We ran DLPNO-CCSD(T)/CBS//B3LYP-D4 plus ωB97M-V/SMD solvation on Si–O bond cleavage in Si(OH)3-OSiH3 (a cluster model of SiO2) by OH⁻ in aqueous solution (no further explicit waters, etchant at 1 mol/L, associative path) (remark: this method missed its lab check; the change with temperature is unreliable; with so few waters the separated reactants lie too high, so the etchant seems too reactive) and found that its log₁₀(k_TST/s⁻¹) per bond (80 °C, [etchant] = 1 M) is 4.3. We ran DLPNO-CCSD(T)/CBS//B3LYP-D4 plus ωB97M-V/SMD solvation on Si nitride Si-N bond cleavage by HF2⁻ (SiH(OH)2-NHSiH3 cluster, aqueous phase) (1 M etchant, 3 more waters treated explicitly, associative channel) (remark: this method missed its lab check; the change with temperature is unreliable; ωB97M-V's Si-N barriers are far below those from measured etch rates) and found that its log₁₀(k_TST/s⁻¹) per bond (80 °C, [etchant] = 1 M) is 1.4. When the aqueous cleavage of the Si-H bond of Si(OH)2F-H by OH⁻ (3 further explicit waters, etchant at 1 mol/L, associative path) is calculated with r2SCAN-D4/SMD//B3LYP-D4 (remark: this method missed its lab check; the change with temperature is unreliable), the log₁₀(k_TST/s⁻¹) per bond (80 °C, [etchant] = 1 M) is 6.5. When the Al-O hydrolysis step in acidic wet etching of Al2O3 (modeled by the Al(OH)2(H2O)-OAl(OH)2(H2O) cluster) with aqueous H3O⁺ (3 more waters included explicitly, 1 mol dm⁻³ etchant, proceeds by hydrolysis) is calculated with r2SCAN-D4/SMD//B3LYP-D4 (remark: this method missed its lab check; the change with temperature is unreliable; the metal has fewer neighbors than in many solids, so may react far more easily than its film; the metal may hold too few waters; ωB97M-V's barriers on metals are below measured ones; forms with a further bridge, which can be much lower, were left out), the log₁₀(k_TST/s⁻¹) per bond (80 °C, [etchant] = 1 M) is 5.4 and the log₁₀(k_TST/s⁻¹) per bond (160 °C, [etchant] = 1 M) is 6.4. We ran PBE0-D3(BJ)/SMD//B3LYP-D4 on the aqueous cleavage of the Ge-Cl bond of Ge(OH)3-Cl by F⁻ (3 further explicit waters, etchant at 1 mol/L, associative path) (remark: this method missed its lab check; the change with temperature is unreliable) and found that its log₁₀(k_TST/s⁻¹) per bond (80 °C, [etchant] = 1 M) is 7.6. We ran PBE0-D3(BJ)/SMD//B3LYP-D4 on the aqueous cleavage of the Sb-O bond of Sb(OH)2-OSb(OH)2 (a cluster model of the native oxide of a III-V compound of Sb) by acid hydrolysis with H3O⁺ (1 M etchant, 3 more waters treated explicitly, associative channel) (remark: this method missed its lab check; the change with temperature is unreliable; probably too high, as the hydronium must stay beside the bond) and found that its log₁₀(k_TST/s⁻¹) per bond (80 °C, [etchant] = 1 M) is 8.6 and its log₁₀(k_TST/s⁻¹) per bond (160 °C, [etchant] = 1 M) is 7.4. When the aqueous cleavage of the Si-Sn bond of SiF3-SnH3 (a cluster model of SiGeSn) by water (3 further explicit waters, in pure water, associative path) is calculated with LC-ωPBE-D3(BJ)/SMD//B3LYP-D4 (remark: this method missed its lab check; the change with temperature is unreliable), the decadic logarithm of the Eyring–Polanyi rate per bond in s⁻¹ at 80 °C in neat water is 0.9 and the decadic logarithm of the Eyring–Polanyi rate per bond in s⁻¹ at 160 °C in neat water is 1.5. We ran ωB97M-V/C-PCM//B3LYP-D4 on the oxidation of the Ge–Ge bond in the germanium cluster model GeH(GeH3)2–GeH3 by HO2⁻ in aqueous solution (etchant conc. 1 M, single-step oxidation, 3 added explicit H₂O) (remark: this method missed its lab check; the change with temperature is unreliable; ωB97M-V's barriers for Ge and SiGe are far above those from measured etch rates) and found that its log₁₀(k_TST/s⁻¹) per bond (80 °C, [etchant] = 1 M) is -4.8. We ran r2SCAN-D4/SMD//B3LYP-D4 on the cleavage of the Si–H bond in the SiGe cluster model Si(GeH3)2F–H by HF in aqueous solution (1 M etchant, 3 more waters treated explicitly, associative channel) (remark: this method missed its lab check; the change with temperature is unreliable) and found that its log₁₀(k_TST/s⁻¹) per bond (80 °C, [etchant] = 1 M) is 4.7. When the aqueous oxidation of the Si-Si bond of Si(SiH3)2(OH)-SiH3 (a cluster model of silicon) by HO2⁻ (6 further explicit waters, etchant at 1 mol/L, multistep oxidation) is calculated with PBE0-D3(BJ)/SMD//B3LYP-D4 (remark: this method missed its lab check; the change with temperature is unreliable), the log₁₀(k_TST/s⁻¹) per bond (80 °C, [etchant] = 1 M) is 6.0. We ran r2SCAN-D4/SMD//B3LYP-D4 on In–N bond cleavage in In(OH)F(H2O)-NHIn(OH)2(H2O) (a cluster model of InN) by HF2⁻ in aqueous solution (3 added explicit waters, c(etchant) = 1 mol/L, via initial addition of the new group to the metal) (remark: this method missed its lab check; the change with temperature is unreliable; the metal has fewer neighbors than in many solids, so may react far more easily than its film; the metal may hold too few waters; ωB97M-V's barriers on metals are below measured ones; forms with a further bridge, which can be much lower, were left out) and found that its log₁₀(k_TST/s⁻¹) per bond (80 °C, [etchant] = 1 M) is 2.4. We ran r2SCAN-D4/SMD//B3LYP-D4 on the aqueous GeH(GeH3)2-H + HF2⁻ reaction (Ge–H scission in a cluster model of Ge) (direct mechanism with no adduct intermediate, 3 additional explicit waters, etchant concentration 1 mol/L) (remark: this method missed its lab check; the change with temperature is unreliable; ωB97M-V's barriers for Ge and SiGe are far above those from measured etch rates) and found that its log₁₀(k_TST/s⁻¹) per bond (80 °C, [etchant] = 1 M) is -6.5.